Crystal & Space group & System & Functional & Remark & Highest zone-center phonon frequency [cm-1] \\
\hline
MgCd2O3 & P-3m1 & -1.5% biaxial strain in the (0001) plane & r2SCAN & without LO-TO splitting & 536 \\